We ran HSE06 on NiSrCl6 (R-3m) (remark: doubtful: it relaxed to a cell whose proportions differ from the given one's by over 8%) and found that its elastic constant C13 is 6.60 GPa, its elastic constant C33 is 66.19 GPa, its elastic constant C44 is 5.45 GPa, its Poisson's ratio (Hill average) is 0.263, its longitudinal speed of sound in a polycrystal is 2.175 km/s and its transverse speed of sound in a polycrystal is 1.234 km/s.
We ran HISS on NbPt (P4/mmm) and found that its elastic constant C13 is 159.6 GPa, its elastic constant C33 is 497.8 GPa, its elastic constant C44 is 175.0 GPa, its Poisson's ratio (Hill average) is 0.269, its longitudinal speed of sound in a polycrystal is 5.534 km/s and its transverse speed of sound in a polycrystal is 3.112 km/s.
When SnPbNa2Cl6 (R3) is calculated with PBEsol, the elastic constant C13 is 16.41 GPa, the elastic constant C33 is 23.94 GPa, the elastic constant C44 is 8.38 GPa, the Poisson's ratio (Hill average) is 0.367, the longitudinal speed of sound in a polycrystal is 2.865 km/s and the transverse speed of sound in a polycrystal is 1.313 km/s.
We ran r²SCAN on niobium monosulfide (P-6m2) and found that its elastic constant C13 is 123.0 GPa, its elastic constant C33 is 386.7 GPa, its elastic constant C44 is 118.9 GPa, its Poisson's ratio (Hill average) is 0.262, its longitudinal speed of sound in a polycrystal is 7.051 km/s and its transverse speed of sound in a polycrystal is 4.003 km/s.
When LaIrZn (P-6m2) is calculated with rev-vdW-DF2, the elastic constant C13 is 63.53 GPa, the elastic constant C33 is 108.9 GPa, the elastic constant C44 is 28.31 GPa and the Poisson's ratio (Hill average) is 0.427.
We ran PBEsol on MgPt2Al (I4/mmm) and found that its elastic constant C13 is 145.8 GPa, its elastic constant C33 is 221.2 GPa, its elastic constant C44 is 91.24 GPa, its Poisson's ratio (Hill average) is 0.325, its longitudinal speed of sound in a polycrystal is 4.598 km/s and its transverse speed of sound in a polycrystal is 2.339 km/s.
We ran PBEsol on Ge2BO3Br (P321) and found that its elastic constant C13 is 15.65 GPa, its elastic constant C33 is 56.15 GPa, its elastic constant C44 is 15.84 GPa, its Poisson's ratio (Hill average) is 0.300, its longitudinal speed of sound in a polycrystal is 4.230 km/s and its transverse speed of sound in a polycrystal is 2.261 km/s.
We ran PBEsol on GaZn2PN4 (I-4) and found that its elastic constant C13 is 156.4 GPa, its elastic constant C33 is 276.4 GPa, its elastic constant C44 is 147.2 GPa, its Poisson's ratio (Hill average) is 0.273, its longitudinal speed of sound in a polycrystal is 7.693 km/s and its transverse speed of sound in a polycrystal is 4.299 km/s.
When PbMg2Se4 (I-42m) is calculated with PBEsol, the elastic constant C13 is 22.28 GPa, the elastic constant C33 is 40.10 GPa, the elastic constant C44 is 18.69 GPa, the Poisson's ratio (Hill average) is 0.286, the longitudinal speed of sound in a polycrystal is 2.710 km/s and the transverse speed of sound in a polycrystal is 1.485 km/s.
When RhZrHf2 (P4/mmm) is calculated with PBEsol, the elastic constant C13 is 99.20 GPa, the elastic constant C33 is 176.6 GPa, the elastic constant C44 is 74.81 GPa, the Poisson's ratio (Hill average) is 0.320, the longitudinal speed of sound in a polycrystal is 4.176 km/s and the transverse speed of sound in a polycrystal is 2.150 km/s.
When TlK2AsI6 (R3) is calculated with PBEsol, the elastic constant C13 is 12.09 GPa, the elastic constant C33 is 13.07 GPa, the elastic constant C44 is 8.55 GPa, the Poisson's ratio (Hill average) is 0.349, the longitudinal speed of sound in a polycrystal is 2.144 km/s and the transverse speed of sound in a polycrystal is 1.032 km/s.
When CsMg4As3 (P4/mmm) is calculated with PBEsol, the elastic constant C13 is 11.20 GPa, the elastic constant C33 is 39.95 GPa, the elastic constant C44 is 11.34 GPa, the Poisson's ratio (Hill average) is 0.226, the longitudinal speed of sound in a polycrystal is 3.892 km/s and the transverse speed of sound in a polycrystal is 2.317 km/s.